Within vdW-DF3-opt2, defect chalcopyrite ZnGa2S4 (I-4) is found to have a V/N of 21 Å³/atom.